{"compound": "rhombohedral CoNiSi4 (cobalt nickel silicide)", "space_group": "R-3m, no. 166", "system": "Ga substitutional on Co, 1 in 4", "method": "PBEsol", "lattice parameter a [Å]": 3.828, "unit cell dimension c [Å]": 18.81, "doped-site bond distance d_avg, averaged over the 8 nearest neighbours [Å]": 2.480, "relative change in volume per atom [%]": 4.790}
{"compound": "trigonal Al4As5Ga2P", "space_group": "P3m1, no. 156", "method": "PBEsol", "lattice parameter a [Å]": 3.989, "unit cell dimension c [Å]": 19.52}
{"compound": "monoclinic Ni-Fe compound NiFe", "space_group": "C2, no. 5", "method": "PBEsol", "lattice parameter a [Å]": 4.301, "lattice parameter b [Å]": 7.499, "unit cell dimension c [Å]": 4.296, "lattice parameter β (conventional cell) [deg]": 110.4}
{"compound": "rhombohedral ScGaZnO4 (scandium gallium zinc oxide)", "space_group": "R3m, no. 160", "method": "PBEsol", "lattice parameter a [Å]": 3.269, "unit cell dimension c [Å]": 25.46, "theoretical density [g cm⁻³]": 5.159, "avg. NN distance rNN [Å]": 1.962, "minimum atomic pair distance r_min [Å]": 1.888}
{"compound": "η-Hf3N2", "space_group": "R-3m, no. 166", "system": "W substitutional on Hf (3-fold site), 1 in 21", "method": "PBE", "lattice parameter a [Å]": 3.207, "unit cell dimension c [Å]": 23.23, "doped-site bond distance d_avg, averaged over the 3 nearest neighbours [Å]": 2.281, "relative change in volume per atom [%]": -1.166}
{"compound": "hexagonal Ti3Se4 (titanium selenide)", "space_group": "P63/m, no. 176", "method": "PBEsol", "lattice parameter a [Å]": 9.790, "unit cell dimension c [Å]": 3.500}
{"compound": "AlN", "space_group": "F-43m", "system": "Cd substituting for Al, 1 in 27", "method": "PBE", "lattice parameter a [Å]": 4.428, "doped-site bond distance d_avg, averaged over the 4 nearest neighbours [Å]": 2.164, "relative change in volume per atom [%]": 1.699}
{"compound": "hexagonal SSeW", "space_group": "P-6m2, no. 187", "method": "PBE+D3(BJ)", "lattice parameter a [Å]": 3.214, "unit cell dimension c [Å]": 12.47}